Computed values

When nickel monoaluminide [P-3m1, #164] is calculated with TASK (remark: doubtful: a missing or small moment may come from starting with too little spin, or none), the density of electronic states g(E) within roughly 0.4 eV on either side of the Fermi level is 0.986 states/eV per atom.